Computed values

Al1 Ga1 K4 Li2 P4 [I222, No. 23], at a pressure of 4 GPa / HSE / theoretical smallest direct gap 2.816 eV / harmonic mean of the directional hole effective masses 0.947 m_0
In4SiO8 [C2/m] / HSE / theoretical smallest direct gap 2.967 eV
Hf1 S3 Se3 Zr2 [R3, No. 146] / EV93 / theoretical smallest direct gap 1.469 eV
Be1 Li2 Si1 Te4 [P1, No. 1], +4.5% equibiaxial strain in (001) / sX-LDA / theoretical smallest direct gap 0.904 eV
Pb1 Se1 Sn1 Te1 [Pmm2, No. 25], uniaxially strained by -0.5% along [100] / CAM-B3LYP (remark: doubtful) / theoretical smallest direct gap 2.822 eV
Ga1 N3 Sc1 Y1 [Imm2, No. 44] / HSE / theoretical smallest direct gap 2.705 eV
Pt2 S3 Se3 Sn1 [P3m1, No. 156], -2.4% biaxial strain parallel to (0001), zero out-of-plane strain / DD-RSH-CAM+SOC / theoretical smallest direct gap 1.514 eV
Mg3Zn3Se2Te4 [P3m1] / HSE12s / theoretical smallest direct gap 2.421 eV